Calculated properties

We ran GGA-PBEsol on neutral V_Ge (next to 1 Si and 3 Sn) in rhombohedral ordered Sn0.25Si0.25Ge0.5 (R3m) (28-atom cell) and found that its density of states within about 0.4 eV of the Fermi level is 0.222 states/eV per atom.
When a neutral S vacancy (site 4 of 4) in TiMo3S8 (P-6m2) (36-atom cell) is calculated with rev-vdW-DF2, the density of states within about 0.4 eV of the Fermi level is 0.204 states/eV per atom.
We ran GGA-PBE on C_N (site 1 of 3) in monoclinic ordered Hf0.4Zr0.6N (C2/m) (10% C) and found that its density of states within about 0.4 eV of the Fermi level is 0.306 states/eV per atom.
When neutral v_Mo in hexagonal MoVS2Se2 (P-6m2) (24-atom cell) is calculated with MS2, the density of states within about 0.4 eV of the Fermi level is 0.403 states/eV per atom, the spin polarisation near the Fermi level is 19.49 %, the net spin moment of the cell is 6.666 μB and the largest spin moment on one atom is 0.991 μB.
We ran PBE+D3 on trigonal intermetallic Ag5Hg (P3m1) and found that its density of states within about 0.4 eV of the Fermi level is 0.268 states/eV per atom.
When Ni substituting for V in V2HfMoO8 (Cmmm) (1 in 4) is calculated with GGA-PBE (remark: doubtful), the density of states within about 0.4 eV of the Fermi level is 0.531 states/eV per atom and the net spin moment of the cell is 4.308 μB.
When trigonal ordered Si0.5Sn0.5 (P3m1) is calculated with BLYP (remark: doubtful), the density of states within about 0.4 eV of the Fermi level is 0.148 states/eV per atom.
We ran GGA-PBEsol on a neutral Ti vacancy (site 2 of 2) in Ti4MoN5 (C2/m) (30-atom cell) and found that its density of states within about 0.4 eV of the Fermi level is 0.364 states/eV per atom.
When TiHfCN (P4/mmm) is calculated with GGA-PBEsol, the density of states within about 0.4 eV of the Fermi level is 0.303 states/eV per atom.
In the lab, AuMn (CsCl type, tetragonally distorted at room temperature, P4/mmm) shows an ordered moment of 4.6 μB (for Mn, extrapolated to 0 K). We ran GGA-PBEsol on cubic intermetallic AuMn (Pm-3m) and found that its density of states within about 0.4 eV of the Fermi level is 0.592 states/eV per atom and its largest spin moment on one atom is 3.753 μB.
We ran DFT-LDA on Ga4Al2N5P (P3m1) and found that its density of states within about 0.4 eV of the Fermi level is 0.059 states/eV per atom.
We ran GGA-PBEsol on a neutral N vacancy (next to 4 Nb and 2 Ta) in TaNbN2 (Pmma) (32-atom cell) and found that its density of states within about 0.4 eV of the Fermi level is 0.280 states/eV per atom.
When tetragonal intermetallic Ag6InSn (P4/mmm) is calculated with GGA-PBEsol, the density of states within about 0.4 eV of the Fermi level is 0.284 states/eV per atom.
We ran PBE+D3(BJ) on Cl_S (site 1 of 4) in orthorhombic molybdenum rhenium sulfide Mo3ReS8 (Pmm2) (1 in 16) and found that its density of states within about 0.4 eV of the Fermi level is 0.162 states/eV per atom.
When As_Se (site 3 of 6) in trigonal WNbSSe3 (P3m1) (4.17% As) is calculated with optB88-vdW (remark: doubtful: the cells may differ in a second way, such as a distortion that only some of them made, so their differences needn't come from the stated change), the density of states within about 0.4 eV of the Fermi level is 0.487 states/eV per atom.
When Hf substituting for K in KCu4Se3 (P4/mmm) (1 in 4) is calculated with r²SCAN, the density of states within about 0.4 eV of the Fermi level is 0.231 states/eV per atom.
When Si4GeC3 (P-43m) is calculated with RPBE, the density of states within about 0.4 eV of the Fermi level is 0.124 states/eV per atom.
We ran SCAN on As_Te in rhombohedral ordered In0.5Ga0.5Te (R-3m) (25% As) and found that its density of states within about 0.4 eV of the Fermi level is 0.284 states/eV per atom.
We ran GGA-PBE on neutral N_i in trigonal ordered W0.75Mo0.25B2 (P3m1) (48-atom cell) and found that its density of states within about 0.4 eV of the Fermi level is 0.270 states/eV per atom.
We ran GGA-PBEsol on B_Al in cubic intermetallic CoNi3Al4 (Im-3m) (1 in 16) and found that its density of states within about 0.4 eV of the Fermi level is 0.556 states/eV per atom.
When ZrN (P63/mmc) is calculated with DFT-LDA, the density of states within about 0.4 eV of the Fermi level is 0.258 states/eV per atom.
We ran PBE+D3 on AlB2-type MgB2 and found that its density of states within about 0.4 eV of the Fermi level is 0.216 states/eV per atom.
When tetragonal ordered Ag3In0.5Ga0.5 (P4/mmm) is calculated with rSCAN, the density of states within about 0.4 eV of the Fermi level is 0.285 states/eV per atom.
When Sn_As in tetragonal Y2AsBr3 (P4/mmm) (1 in 4) is calculated with GGA-PBEsol, the density of states within about 0.4 eV of the Fermi level is 0.191 states/eV per atom.
When rhombohedral ordered Sn0.5Ge0.25Si0.25 (R3m) is calculated with r²SCAN, the density of states within about 0.4 eV of the Fermi level is 0.026 states/eV per atom.
When Cu2Cd5 (P63/mmc) is calculated with vdW-DF, the density of states within about 0.4 eV of the Fermi level is 0.251 states/eV per atom.
We ran r²SCAN on V substituting for Ti (site 1 of 2) in Ti3W3C5 (Cm) (1 in 9) and found that its density of states within about 0.4 eV of the Fermi level is 0.360 states/eV per atom.
We ran GGA-PBE on neutral V_N in rock-salt HfN (Fm-3m) (32-atom cell) and found that its density of states within about 0.4 eV of the Fermi level is 0.315 states/eV per atom.
We ran r²SCAN on TiCrB4 (P6/mmm) and found that its density of states within about 0.4 eV of the Fermi level is 0.328 states/eV per atom, its spin polarisation near the Fermi level is 58.51 % and its largest spin moment on one atom is 2.269 μB.
When trigonal MoNbCN (P3m1) is calculated with WC, the density of states within about 0.4 eV of the Fermi level is 0.369 states/eV per atom.
When B substituting for Si (site 1 of 4) in Sn2Si4C5Ge (Cm) (1 in 12) is calculated with GGA-PBEsol, the density of states within about 0.4 eV of the Fermi level is 0.029 states/eV per atom.
When tetragonal intermetallic AgCuSn (I4/mmm) is calculated with r²SCAN, the density of states within about 0.4 eV of the Fermi level is 0.316 states/eV per atom.